HSE06 hybrid DFT gives Sr₂TiRuO₆ (P4/mmm, #123) (at 3 GPa) a maximum local spin moment of 1.433 μB.